Relaxed structures from a DFT study of the reaction O-H* + O-AlMe2* → (O)2AlMe* + CH4 (later ligand exchange; following O-H* + AlMe3 → O-AlMe2* + CH4; the grafted Al is bonded to one O and one OH of the surface) on hydroxylated hexagonal La2O3(0001), with 10.0 OH per nm²

They can include metastable forms and reference structures, such as a clean host or a free molecule. Learned potentials proposed many of the starting structures, and made any amorphous part.

A slab (AlC2H17La36O60), relaxed in r2SCAN+rVV10 with the first 45 atoms held:
116
Lattice="11.7859 0 0 -5.893 10.2069 0 0 0 27.5" pbc="T T F"
O 1.963 1.134 6
O 5.891 1.134 6
O 9.82 1.134 6
O -0.001 4.536 6
O 3.927 4.536 6
O 7.856 4.536 6
O -1.966 7.938 6
O 1.963 7.938 6
O 5.891 7.938 6
La -0.001 2.267 6.603
La 3.928 2.267 6.603
La 7.856 2.267 6.603
La -1.965 5.67 6.603
La 1.963 5.67 6.603
La 5.892 5.67 6.603
La -3.93 9.072 6.603
La -0.001 9.072 6.603
La 3.928 9.072 6.603
O 3.926 0 8.106
O 7.855 0 8.106
O 11.784 0 8.106
O 1.962 3.402 8.106
O 5.891 3.402 8.106
O 9.82 3.402 8.106
O -0.002 6.805 8.106
O 3.926 6.805 8.106
O 7.855 6.805 8.106
La 1.96 1.131 9.585
La 5.888 1.131 9.585
La 9.817 1.131 9.585
La -0.005 4.533 9.585
La 3.924 4.533 9.585
La 7.853 4.533 9.585
La -1.969 7.936 9.585
La 1.96 7.936 9.585
La 5.888 7.936 9.585
O -0.004 2.265 10.241
O 3.924 2.265 10.241
O 7.853 2.265 10.241
O -1.968 5.668 10.241
O 1.96 5.668 10.241
O 5.889 5.668 10.241
O -3.933 9.07 10.241
O -0.004 9.07 10.241
O 3.924 9.07 10.241
O 5.896 1.041 12.008
O 9.885 1.168 12.037
O 5.893 7.955 11.962
O 1.883 1.169 12.053
O 4.006 4.556 12.095
O 7.793 4.581 12.103
O -1.951 7.903 12.138
O 1.904 7.879 12.133
O -0.002 4.557 12.229
La 3.925 2.203 12.68
La 7.869 2.228 12.678
La 2.061 5.618 12.732
La -0.012 9.072 12.669
La 3.956 9.082 12.725
La -0.011 2.259 12.797
La -2.044 5.628 12.752
La 5.888 5.804 12.751
La -3.991 9.101 12.762
O 5.903 2.731 14.239
O 2.563 3.2 14.322
O 9.312 3.223 14.283
O 4.044 7.16 14.265
O 5.735 9.928 14.276
O 3.625 0.192 14.446
O 8.132 0.151 14.372
O -4.088 7.317 14.361
H 5.916 3.629 14.67
O -0.014 8.71 15.028
O 1.684 5.803 15.09
O -1.715 5.876 15.121
O 5.926 5.155 15.203
O 0.039 2.385 15.388
La 9.857 1.218 15.656
La 5.947 0.782 15.782
La 2.071 1.409 15.821
La 3.731 4.649 15.802
La 5.822 7.843 15.805
La 2.058 7.944 15.835
La 8.118 4.624 15.852
La -2.095 8.036 15.919
La -0.021 4.655 16.196
O 7.696 2.279 16.688
O 4.32 2.37 16.75
O 4.005 9.319 16.865
O -4.238 9.46 16.877
O 3.939 6.525 17.209
O 7.843 6.683 17.237
O 0.127 6.899 17.263
O 1.901 3.581 17.367
O -1.953 4.024 17.514
H 7.854 2.131 17.627
O -1.193 9.71 17.554
H 4.22 2.382 17.707
O 1.518 9.72 17.683
H -4.178 9.065 17.752
H 3.863 6.886 18.097
H 0.657 9.542 18.101
H 7.931 6.509 18.179
H 0.044 7.206 18.169
H -1.802 10.136 18.162
H 2.065 3.674 18.309
H -2.053 3.63 18.383
Al 3.194 9.634 18.41
H 10.421 1.751 18.542
C 9.728 1.167 19.161
H 8.941 1.854 19.5
H 2.556 7.344 19.582
C 3.184 8.216 19.803
H 10.301 0.918 20.064
H 4.178 7.839 20.073
H 2.778 8.646 20.727

A slab (AlCH13La36O60), relaxed in r2SCAN+rVV10 with the first 45 atoms held:
111
Lattice="11.7859 0 0 -5.893 10.2069 0 0 0 27.5" pbc="T T F"
O 1.963 1.134 6
O 5.891 1.134 6
O 9.82 1.134 6
O -0.001 4.536 6
O 3.927 4.536 6
O 7.856 4.536 6
O -1.966 7.938 6
O 1.963 7.938 6
O 5.891 7.938 6
La -0.001 2.267 6.603
La 3.928 2.267 6.603
La 7.856 2.267 6.603
La -1.965 5.67 6.603
La 1.963 5.67 6.603
La 5.892 5.67 6.603
La -3.93 9.072 6.603
La -0.001 9.072 6.603
La 3.928 9.072 6.603
O 3.926 0 8.106
O 7.855 0 8.106
O 11.784 0 8.106
O 1.962 3.402 8.106
O 5.891 3.402 8.106
O 9.82 3.402 8.106
O -0.002 6.805 8.106
O 3.926 6.805 8.106
O 7.855 6.805 8.106
La 1.96 1.131 9.585
La 5.888 1.131 9.585
La 9.817 1.131 9.585
La -0.005 4.533 9.585
La 3.924 4.533 9.585
La 7.853 4.533 9.585
La -1.969 7.936 9.585
La 1.96 7.936 9.585
La 5.888 7.936 9.585
O -0.004 2.265 10.241
O 3.924 2.265 10.241
O 7.853 2.265 10.241
O -1.968 5.668 10.241
O 1.96 5.668 10.241
O 5.889 5.668 10.241
O -3.933 9.07 10.241
O -0.004 9.07 10.241
O 3.924 9.07 10.241
O 5.883 1.048 12.025
O 4.003 4.566 12.034
O 5.922 7.936 11.965
O 9.891 1.137 12.054
O 1.882 1.199 12.057
O 7.819 4.566 12.09
O -1.96 7.916 12.144
O 1.885 7.859 12.1
O -0.023 4.585 12.317
La 3.928 2.249 12.692
La 7.872 2.208 12.66
La 5.876 5.762 12.729
La 3.92 9.015 12.717
La -3.977 9.125 12.731
La 0.009 9.071 12.686
La -0.022 2.281 12.759
La 2.091 5.635 12.788
La -2.083 5.651 12.809
O 5.989 2.825 14.212
O 4.066 6.984 14.153
O 8.03 0.034 14.302
O 9.277 3.153 14.335
O 5.575 9.759 14.336
O 3.643 0.381 14.406
O 2.72 3.374 14.403
O -4.017 7.413 14.36
H 5.902 3.715 14.664
O -0.175 8.681 15.06
O 0.207 2.338 15.24
O -1.862 5.728 15.224
O 1.63 5.931 15.163
O 5.987 5.179 15.266
La 9.945 1.148 15.554
La 5.882 0.849 15.677
La 5.894 7.766 15.702
La 2.235 1.486 15.914
La 3.724 4.849 15.885
La 8.074 4.287 16.024
La -2.179 7.915 15.995
La 1.877 8.066 16.013
La -0.029 4.579 16.111
O 4.486 2.605 16.739
O 7.747 1.872 16.833
O -4.462 9.482 16.796
O 3.92 6.881 17.215
O 3.458 9.78 17.166
O 7.84 6.531 17.252
O -0.102 6.85 17.3
O -1.745 3.45 17.38
O 1.921 3.662 17.383
O -1.682 9.984 17.433
H 4.494 2.487 17.694
H -4.24 9.288 17.712
O 0.906 9.635 17.778
H 3.925 7.561 17.9
Al 8.155 0.576 18.011
H -0.058 9.653 17.955
H 9.752 3.059 18.209
H 7.739 6.522 18.208
H -0.065 7.063 18.236
H 3.89 0.052 18.296
H 2.017 3.724 18.337
C 8.505 1.2 19.844
H 9.48 1.69 19.957
H 7.754 1.917 20.193
H 8.507 0.371 20.56

A slab (AlCH13La36O60), relaxed in r2SCAN+rVV10 with the first 45 atoms held:
111
Lattice="11.7859 0 0 -5.893 10.2069 0 0 0 27.5" pbc="T T F"
O 1.963 1.134 6
O 5.891 1.134 6
O 9.82 1.134 6
O -0.001 4.536 6
O 3.927 4.536 6
O 7.856 4.536 6
O -1.966 7.938 6
O 1.963 7.938 6
O 5.891 7.938 6
La -0.001 2.267 6.603
La 3.928 2.267 6.603
La 7.856 2.267 6.603
La -1.965 5.67 6.603
La 1.963 5.67 6.603
La 5.892 5.67 6.603
La -3.93 9.072 6.603
La -0.001 9.072 6.603
La 3.928 9.072 6.603
O 3.926 0 8.106
O 7.855 0 8.106
O 11.784 0 8.106
O 1.962 3.402 8.106
O 5.891 3.402 8.106
O 9.82 3.402 8.106
O -0.002 6.805 8.106
O 3.926 6.805 8.106
O 7.855 6.805 8.106
La 1.96 1.131 9.585
La 5.888 1.131 9.585
La 9.817 1.131 9.585
La -0.005 4.533 9.585
La 3.924 4.533 9.585
La 7.853 4.533 9.585
La -1.969 7.936 9.585
La 1.96 7.936 9.585
La 5.888 7.936 9.585
O -0.004 2.265 10.241
O 3.924 2.265 10.241
O 7.853 2.265 10.241
O -1.968 5.668 10.241
O 1.96 5.668 10.241
O 5.889 5.668 10.241
O -3.933 9.07 10.241
O -0.004 9.07 10.241
O 3.924 9.07 10.241
O 5.884 1.048 12.025
O 4.004 4.567 12.032
O 5.924 7.936 11.964
O 9.889 1.137 12.053
O 1.882 1.2 12.055
O 7.82 4.565 12.089
O -1.96 7.916 12.141
O 1.885 7.86 12.099
O -0.025 4.585 12.319
La 3.928 2.25 12.692
La 7.871 2.208 12.661
La 5.877 5.762 12.728
La 3.921 9.015 12.716
La -3.977 9.126 12.731
La 0.008 9.07 12.684
La -0.022 2.279 12.758
La 2.091 5.634 12.786
La -2.085 5.653 12.81
O 5.987 2.825 14.211
O 4.068 6.984 14.152
O 8.03 0.025 14.308
O 9.27 3.149 14.34
O 5.575 9.759 14.333
O 3.64 0.385 14.404
O 2.72 3.379 14.401
O -4.014 7.418 14.36
H 5.905 3.715 14.664
O -0.18 8.679 15.057
O 0.209 2.339 15.232
O -1.868 5.724 15.228
O 1.631 5.934 15.158
O 5.992 5.178 15.265
La 9.947 1.149 15.556
La 5.879 0.848 15.678
La 5.896 7.767 15.7
La 2.235 1.489 15.913
La 3.726 4.853 15.883
La 8.074 4.283 16.034
La -2.179 7.914 15.999
La 1.88 8.072 16.003
La -0.026 4.58 16.103
O 4.487 2.609 16.738
O 7.739 1.872 16.838
O -4.471 9.489 16.799
O 3.92 6.885 17.211
O 3.458 9.784 17.167
O 7.834 6.532 17.252
O -0.107 6.848 17.295
O -1.73 3.427 17.371
O 1.922 3.668 17.38
O -1.686 9.987 17.43
H 4.499 2.495 17.694
H -4.26 9.305 17.719
O 0.907 9.63 17.772
H 3.921 7.569 17.894
Al 8.153 0.576 18.015
H -0.056 9.646 17.956
H 9.791 3.043 18.211
H 7.722 6.549 18.206
H -0.06 7.061 18.232
H 3.892 0.064 18.292
H 2.024 3.726 18.333
C 8.503 1.181 19.858
H 8.59 2.269 19.961
H 9.422 0.751 20.268
H 7.695 0.883 20.535

A slab (AlCH13La36O60), relaxed in r2SCAN+rVV10 with the first 45 atoms held:
111
Lattice="11.7859 0 0 -5.893 10.2069 0 0 0 27.5" pbc="T T F"
O 1.963 1.134 6
O 5.891 1.134 6
O 9.82 1.134 6
O -0.001 4.536 6
O 3.927 4.536 6
O 7.856 4.536 6
O -1.966 7.938 6
O 1.963 7.938 6
O 5.891 7.938 6
La -0.001 2.267 6.603
La 3.928 2.267 6.603
La 7.856 2.267 6.603
La -1.965 5.67 6.603
La 1.963 5.67 6.603
La 5.892 5.67 6.603
La -3.93 9.072 6.603
La -0.001 9.072 6.603
La 3.928 9.072 6.603
O 3.926 0 8.106
O 7.855 0 8.106
O 11.784 0 8.106
O 1.962 3.402 8.106
O 5.891 3.402 8.106
O 9.82 3.402 8.106
O -0.002 6.805 8.106
O 3.926 6.805 8.106
O 7.855 6.805 8.106
La 1.96 1.131 9.585
La 5.888 1.131 9.585
La 9.817 1.131 9.585
La -0.005 4.533 9.585
La 3.924 4.533 9.585
La 7.853 4.533 9.585
La -1.969 7.936 9.585
La 1.96 7.936 9.585
La 5.888 7.936 9.585
O -0.004 2.265 10.241
O 3.924 2.265 10.241
O 7.853 2.265 10.241
O -1.968 5.668 10.241
O 1.96 5.668 10.241
O 5.889 5.668 10.241
O -3.933 9.07 10.241
O -0.004 9.07 10.241
O 3.924 9.07 10.241
O 5.883 1.043 11.995
O 9.902 1.161 12.039
O 5.881 7.954 11.965
O 1.9 1.167 12.063
O 3.998 4.554 12.079
O 7.782 4.6 12.098
O 1.888 7.862 12.141
O 0.016 4.564 12.209
O -1.95 7.904 12.151
La 3.945 2.202 12.693
La 7.862 2.22 12.654
La -2.033 5.626 12.726
La -0.005 9.087 12.701
La 3.927 9.072 12.72
La 0.002 2.27 12.752
La 2.073 5.613 12.768
La 5.877 5.808 12.752
La -3.987 9.083 12.783
O 8.081 0.174 14.246
O 9.28 3.265 14.229
O 6 2.704 14.302
O 3.985 7.175 14.303
O 5.725 9.853 14.313
O 3.562 0.14 14.425
O 2.712 3.219 14.384
O -4.148 7.224 14.365
H 5.872 3.613 14.694
O -1.741 5.879 15.113
O -0.008 8.736 15.085
O 5.852 5.126 15.208
O 1.637 5.747 15.156
O 0.128 2.411 15.258
La 9.877 1.248 15.534
La 8.084 4.722 15.721
La 6.065 0.803 15.849
La 2.122 1.41 15.82
La 5.775 7.902 15.812
La 3.699 4.668 15.925
La 2.027 7.895 15.883
La -2.077 8.044 15.979
La -0.101 4.585 16.237
O 4.393 2.401 16.792
O -4.232 9.45 16.881
O 3.872 9.437 16.878
O 7.952 1.315 17.101
O 9.7 3.498 17.185
O 7.855 6.636 17.238
O 3.908 6.614 17.286
O -0.19 6.781 17.287
O 1.85 3.537 17.398
O -1.137 9.744 17.575
H 4.337 2.317 17.75
H 9.181 2.943 17.783
H -4.209 9.142 17.792
H 3.833 7.115 18.103
H 0.062 7.186 18.121
O 1.458 8.972 18.091
Al 2.759 10.193 18.072
H 7.917 6.5 18.188
H 0.514 9.22 18.169
H 1.997 3.553 18.348
H -1.646 10.123 18.295
H 10.237 1.264 19.655
C 9.455 0.507 19.785
H 4.032 9.868 20.298
H 8.725 0.931 20.483

A slab (AlCH13La36O60), relaxed in r2SCAN+rVV10 with the first 45 atoms held:
111
Lattice="11.7859 0 0 -5.893 10.2069 0 0 0 27.5" pbc="T T F"
O 1.963 1.134 6
O 5.892 1.134 6
O 9.82 1.134 6
O -0.001 4.536 6
O 3.927 4.536 6
O 7.856 4.536 6
O -1.966 7.938 6
O 1.963 7.938 6
O 5.892 7.938 6
La -0.001 2.267 6.603
La 3.928 2.267 6.603
La 7.856 2.267 6.603
La -1.965 5.67 6.603
La 1.963 5.67 6.603
La 5.892 5.67 6.603
La -3.93 9.072 6.603
La -0.001 9.072 6.603
La 3.928 9.072 6.603
O 3.926 0 8.106
O 7.855 0 8.106
O 11.784 0 8.106
O 1.962 3.402 8.106
O 5.891 3.402 8.106
O 9.82 3.402 8.106
O -0.002 6.805 8.106
O 3.926 6.805 8.106
O 7.855 6.805 8.106
La 1.96 1.131 9.585
La 5.888 1.131 9.585
La 9.817 1.131 9.585
La -0.005 4.533 9.585
La 3.924 4.533 9.585
La 7.853 4.533 9.585
La -1.969 7.936 9.585
La 1.96 7.936 9.585
La 5.888 7.936 9.585
O -0.004 2.265 10.241
O 3.924 2.265 10.241
O 7.853 2.265 10.241
O -1.968 5.668 10.241
O 1.96 5.668 10.241
O 5.889 5.668 10.241
O -3.933 9.07 10.241
O -0.004 9.07 10.241
O 3.924 9.07 10.241
O 5.92 1.061 12.029
O 9.866 1.138 12.013
O 4.022 4.558 12.029
O 5.908 7.93 11.961
O 1.893 1.21 12.091
O 7.827 4.571 12.137
O -1.971 7.922 12.085
O 1.865 7.861 12.164
O -0.03 4.554 12.3
La -0.046 9.074 12.638
La 3.95 2.248 12.704
La 7.903 2.225 12.687
La 2.085 5.585 12.746
La 5.879 5.776 12.746
La -3.998 9.122 12.745
La 3.946 9.052 12.716
La -0.058 2.231 12.809
La -2.061 5.688 12.793
O 6.018 2.792 14.244
O 4.003 7.066 14.185
O 5.681 9.846 14.211
O -4.005 7.339 14.299
O 3.73 0.385 14.436
O 9.322 3.09 14.384
O 2.756 3.355 14.431
O 8.163 0.023 14.492
H 5.856 3.662 14.698
O -0.154 8.626 14.97
O 1.596 5.796 15.08
O -1.835 5.754 15.211
O 0.135 2.311 15.312
O 5.911 5.185 15.266
La 5.904 0.775 15.683
La 5.913 7.836 15.698
La 1.942 7.936 15.665
La 9.938 1.139 15.826
La 2.222 1.518 15.866
La 8.065 4.431 15.907
La 3.72 4.87 15.991
La -0.058 4.561 16.13
La -2.109 7.937 16.083
O 7.623 2.096 16.81
O 4.426 2.501 16.779
O -4.035 9.455 16.807
O 7.827 6.514 17.231
O 3.792 7.023 17.154
O 4.859 9.531 17.157
O -0.062 6.818 17.253
O -1.821 3.428 17.404
O 1.89 3.663 17.409
H -4.777 9.551 17.426
O -0.992 9.765 17.497
H 7.786 1.948 17.746
H 4.505 2.427 17.736
O 2.217 9.301 17.778
H 7.692 6.679 18.168
H 0.05 7.139 18.151
Al 3.832 8.503 18.152
H -1.571 10.093 18.19
H 1.443 9.292 18.349
H 9.849 3.322 18.351
H 2.001 3.667 18.363
C 4.176 8.312 20.075
H 5.153 7.856 20.27
H 3.436 7.674 20.57
H 4.171 9.272 20.601

A slab (AlCH13La36O60), relaxed in r2SCAN+rVV10 with the first 45 atoms held:
111
Lattice="11.7859 0 0 -5.893 10.2069 0 0 0 27.5" pbc="T T F"
O 1.963 1.134 6
O 5.892 1.134 6
O 9.82 1.134 6
O -0.001 4.536 6
O 3.927 4.536 6
O 7.856 4.536 6
O -1.966 7.938 6
O 1.963 7.938 6
O 5.892 7.938 6
La -0.001 2.267 6.603
La 3.928 2.267 6.603
La 7.856 2.267 6.603
La -1.965 5.67 6.603
La 1.963 5.67 6.603
La 5.892 5.67 6.603
La -3.93 9.072 6.603
La -0.001 9.072 6.603
La 3.928 9.072 6.603
O 3.926 0 8.106
O 7.855 0 8.106
O 11.784 0 8.106
O 1.962 3.402 8.106
O 5.891 3.402 8.106
O 9.82 3.402 8.106
O -0.002 6.805 8.106
O 3.926 6.805 8.106
O 7.855 6.805 8.106
La 1.96 1.131 9.585
La 5.888 1.131 9.585
La 9.817 1.131 9.585
La -0.005 4.533 9.585
La 3.924 4.533 9.585
La 7.853 4.533 9.585
La -1.969 7.936 9.585
La 1.96 7.936 9.585
La 5.888 7.936 9.585
O -0.004 2.265 10.241
O 3.924 2.265 10.241
O 7.853 2.265 10.241
O -1.968 5.668 10.241
O 1.96 5.668 10.241
O 5.889 5.668 10.241
O -3.933 9.07 10.241
O -0.004 9.07 10.241
O 3.924 9.07 10.241
O 5.891 1.054 12.002
O 9.894 1.133 11.999
O 5.896 7.954 11.96
O 1.909 1.193 12.089
O 4.002 4.562 12.062
O 7.789 4.587 12.125
O -1.975 7.912 12.145
O 0.026 4.558 12.193
O 1.863 7.857 12.186
La 3.958 2.222 12.712
La 7.892 2.203 12.662
La -2.014 5.605 12.732
La 5.875 5.794 12.744
La -4.005 9.117 12.746
La -0.042 9.087 12.683
La 3.937 9.075 12.687
La -0.041 2.277 12.787
La 2.07 5.594 12.793
O 9.465 3.19 14.076
O 3.96 7.143 14.238
O -4.107 7.317 14.348
O 5.636 9.864 14.263
O 8.086 0.117 14.375
O 3.73 0.281 14.438
O 6.153 2.711 14.397
O 2.798 3.289 14.426
H 5.886 3.605 14.744
O -1.753 5.817 15.132
O -0.076 8.635 15.052
O 5.844 5.186 15.189
O 1.568 5.794 15.206
O 0.228 2.403 15.337
La 9.994 1.253 15.614
La 8.125 4.578 15.715
La 2.104 8 15.658
La 5.934 0.72 15.838
La 5.825 7.837 15.763
La 2.273 1.477 15.935
La -2.173 7.996 15.911
La 3.696 4.771 15.971
La -0.146 4.559 16.339
O -4.474 9.511 16.743
O 4.555 2.572 16.808
O 9.621 3.379 16.958
O 3.738 9.487 16.971
O 7.817 6.61 17.154
O 3.92 6.757 17.255
O -1.779 10.033 17.348
O 7.928 1.456 17.388
H 8.491 2.282 17.496
O 1.9 3.579 17.468
O -0.412 6.935 17.537
H -4.102 9.381 17.623
H 4.445 2.348 17.738
O 1.06 9.272 17.672
H 3.891 7.489 17.881
H 0.525 8.463 17.853
H 7.789 6.517 18.111
Al 2.571 10.102 18.147
H -1.351 9.913 18.201
H 2.118 3.596 18.404
H -0.658 6.782 18.456
C 3.065 10.133 20.037
H 9.85 0.537 20.209
H 3.294 9.133 20.421
H 8.167 0.334 20.673
